First-principles data

When Ni2SrSb2 (space group P-3m1, No. 164) is calculated with DFT-LDA, the heat of formation is -0.4 eV per atom.